At the rSCAN level, K$_\text{Sr}$ in SrH$_2$O$_2$ (Pnma, no. 62) (1 of 8 replaced) shows a theoretical maximum bandgap in the neighbourhood of the Fermi energy of 4.622 eV and a theoretical electronic gap between occupied and empty levels of 0.000 eV.
According to r2SCAN, Ca3SiO4Br2 (P-1) has a unit cell dimension a of 5.979 Å, a b lattice parameter of 7.605 Å, a cell length c of 8.411 Å, a D$_{calc}$ of 3.438 g cm⁻³, a ⟨d$_{NN}$⟩ of 2.103 Å and a shortest nearest-neighbor distance of 1.626 Å.
According to LDA, the (10$\bar{1}$0) surface of NaLaSe$_2$ (R$\bar{3}$m, no. 166) (12.5 Å thick) has a valence band maximum below the vacuum level of 4.85 eV.
According to MS2, Mg$_\text{Sn}$ in fluorite-type PtSn$_2$ (1 of 16 replaced) has a DOS near E$_F$ (about ±0.4 eV) of 0.303 states/eV per atom.
According to r²SCAN-L, the (0001) surface of CoNi$_2$ (P$\bar{3}$m1, no. 164) (6.0 Å thick) (remark: doubtful: it includes the strain energy of another functional's geometry) has a surface energy γ of 1.79 J m-2.
At the r2SCAN level, the (110) surface of MgPd$_2$Cu (Fm$\bar{3}$m, no. 225) (10.7 Å thick) shows a ⟨d$_{NN}$⟩ of 2.605 Å, a geometric slab thickness excluding atomic radii of 8.904 Å and a shortest nearest-neighbor distance of 2.575 Å.
At the MACE-MPA-0+D3(BJ) (machine-learned potential) level, a freestanding sheet of HfZrS$_2$Te$_2$ (P2/m, no. 10) (2L) shows an energy of cleavage of 0.36 J m-2.
According to PBEsol, Pd$_7$InSb$_2$ (I4/mmm, no. 139) has a mean atomic volume of 17.5 Å^3/atom.
According to rev-vdW-DF2, a freestanding sheet of Ta$_2$WMo$_2$S$_{10}$ (Cm, no. 8) (2L) has a DOS near E$_F$ (about ±0.2 eV) of 0.344 states/eV per atom.
At the TM level, the (001) surface of rock salt CrN (Fm$\bar{3}$m, no. 225) (6.1 Å thick) (remark: not the ground state) shows a vacuum work function of 3.89 eV.
At the PET-MAD-S 1.6 (machine-learned potential) level, Ga5AlP4Sb2 (Cm) shows a polycrystalline shear wave velocity of 2.975 km s⁻¹ and a Debye temperature from elastic constants of 345.5 K.
At the r²SCAN+rVV10 level, Br$_\text{N}$ (site 2 of 2) in anti-bixbyite Mg$_3$N$_2$ (1 of 16 replaced) shows a substitution energy of 4.28 eV.